DFT results

a-In–Ga–Zn–O with cation ratio In:Ga:Zn = 10:1:1, In atom (bonded to 4 O and 1 H; to 5 O without the defect; 1.94 Å from the defect) at an O vacancy holding one H (charge -1; as H on metal; the missing O was bonded to 4 In; nearest metals In at 2.0 Å, In at 2.4 Å, Zn at 2.6 Å, In at 2.8 Å and In at 2.8 Å) / r2SCAN (remark: such values missed their lab check, which had only other elements; a learned potential made the glass; it may ionize in a larger cell; metals trap two of the electrons, and in HSE06 such forms are almost never as stable as charge +1; includes a lasting rearrangement of the glass) / nuclear quadrupole interaction constant C_Q(¹¹⁵In): 324 MHz / quadrupole asymmetry parameter η: 0.06
a-In–Ga–Zn–O with cation ratio In:Ga:Zn = 3:2:1, In atom (bonded to 5 O; 3.74 Å from the defect) at interstitial H (charge -1; as H on metal; nearest metals Zn at 1.6 Å, In at 1.9 Å, In at 2.8 Å, Ga at 3.1 Å and In at 3.4 Å) / r2SCAN (remark: such values missed their lab check, which had only other elements; a learned potential made the glass; usually not the lowest form at this charge; includes a lasting rearrangement of the glass; the sign means little, as η is near 1) / nuclear quadrupole interaction constant C_Q(¹¹⁵In): -138 MHz / quadrupole asymmetry parameter η: 0.95
amorphous oxide of In and Ga in the atomic ratio 1:2, In atom (bonded to 5 O; 3.99 Å from the defect) at an O vacancy (charge +2; the missing O was bonded to 2 Ga; nearest metals Ga at 1.9 Å, Ga at 2.7 Å, Ga at 2.8 Å, In at 2.8 Å and Ga at 3.1 Å) / HSE06 on r2SCAN geometries (remark: such values missed their lab check, which had only other elements; a learned potential made the glass) / nuclear quadrupole interaction constant C_Q(¹¹⁵In): -248 MHz
amorphous In-Ga oxide (In:Ga = 2:1), In atom (bonded to 6 O; to 5 O without the defect; 2.61 Å from the defect) at interstitial H (charge -1; as a hydroxyl; nearest metals In at 2.4 Å, In at 2.5 Å, In at 2.5 Å, In at 2.6 Å and Ga at 3.0 Å) / LAK on r2SCAN geometries (remark: such values missed their lab check, which had only other elements; a learned potential made the glass; metals trap two of the electrons, and in HSE06 such forms are almost never as stable as charge +1; includes a lasting rearrangement of the glass) / nuclear quadrupole interaction constant C_Q(¹¹⁵In): -215 MHz
amorphous In-Zn oxide (In:Zn = 5:1), In atom (bonded to 5 O; 3.00 Å from the defect) at an O vacancy with one H 2.3 Å away (charge -1; as H on metal; the missing O was bonded to 1 In and 2 Zn; the metals nearest to the vacant site are Zn at 1.5 Å, Zn at 1.6 Å, In at 1.8 Å, In at 3.0 Å and In at 3.7 Å) / HSE06 on r2SCAN geometries (remark: such values missed their lab check, which had only other elements; a learned potential made the glass; it may ionize in a larger cell; metals trap two of the electrons, and in HSE06 such forms are almost never as stable as charge +1) / nuclear quadrupole interaction constant C_Q(¹¹⁵In): 136 MHz
amorphous In-Ga-Zn oxide (In:Ga:Zn = 3:1:1), In atom (bonded to 6 O at 2.07 to 2.53 Å), defect-free, quenched sample 6 / r2SCAN with semicore states (remark: such values missed their lab check, which had only other elements; a learned potential made the glass) / nuclear quadrupole interaction constant C_Q(¹¹⁵In): -259 MHz
amorphous oxide of In and Zn in the atomic ratio 2:1, In atom (bonded to 5 O; to 6 O without the defect; 2.57 Å from the defect) at an O vacancy with one H 2.5 Å away (charge -1; as H on metal; the missing O was bonded to 4 In; the metals nearest to the vacant site are In at 1.6 Å, In at 1.9 Å, In at 2.4 Å, In at 2.6 Å and Zn at 3.6 Å) / r2SCAN (remark: such values missed their lab check, which had only other elements; a learned potential made the glass; it may ionize in a larger cell; metals trap two of the electrons, and in HSE06 such forms are almost never as stable as charge +1) / nuclear quadrupole interaction constant C_Q(¹¹⁵In): 287 MHz / quadrupole asymmetry parameter η: 0.55